Ba3Mg2As4 (space group C2/m), Rb substituting for Ba (6-fold site), 1 in 12 by r²SCAN -> energy of substitution 1.91 eV
TiNbCSn (space group P-6m2), Pb substituting for Sn (next to 6 Nb and 6 Sn), 1 in 8 by PBEsol -> energy of substitution 0.79 eV
kotulskite (PdTe) (space group P63/mmc), Cl substituting for Te, 1 in 16 by r²SCAN -> energy of substitution -0.10 eV
CuNb₄Si (space group P4/mcc, #124), Au substitutional on Cu (Au_Cu), 1 in 4 by LDA (remark: doubtful: it includes the strain energy of another functional's geometry) -> energy of substitution 0.05 eV
Sc8C3Se3O (space group R-3m), P substituting for C, 1 in 6 by PET-OMAD-S (machine-learned potential) -> energy of substitution -1.14 eV
Pt₂LaMg₂ (space group P2/m, #10), In substitutional on Mg (In_Mg), 1 in 12 by PBEsol -> energy of substitution 0.07 eV
α′-InAg₃, Ru substitutional on Ag (Ru_Ag), 1 in 24 by PET-OMat-S (machine-learned potential) -> energy of substitution 1.02 eV
Al₇GaSb₈ (space group P3m1, #156), Ti substitutional on Al (Ti_Al) (site 3 of 7), 1 in 21 by HSE06 (remark: doubtful: it includes the strain energy of another functional's geometry) -> energy of substitution 1.11 eV